r2SCAN gives one F atom captured by the W monovacancy in WSi2 (space group I4/mmm) (fluorine with 1 Si in its first coordination shell) (remark: not checked against measurements) an Eb of interstitial F to the vacancy (no ZPE, Eb > 0 for attraction) of 4.58 eV and an E_bind(F_i–vacancy) incl. ZPE (attraction positive) of 4.59 eV. r2SCAN predicts that F trapped at a vacancy of O in RuO2 (space group P42/mnm) (F next to 3 Ru and 1 O) (remark: not checked against measurements; run without spin, though r2SCAN would give the crystal moments) has an Eb of interstitial F to the vacancy (no ZPE, Eb > 0 for attraction) of 6.49 eV and an E_bind(F_i–vacancy) incl. ZPE (attraction positive) of 6.49 eV. r2SCAN predicts that one F atom captured by the N monovacancy in Nb4N3 (space group I4/mmm) (energetically most favorable N site, F adjacent to 6 Nb) (remark: not checked against measurements; the lowest interstitial has a host atom off its site, which may take a high barrier to reach) has an Eb of interstitial F to the vacancy (no ZPE, Eb > 0 for attraction) of 0.96 eV and an E_bind(F_i–vacancy) incl. ZPE (attraction positive) of 0.95 eV.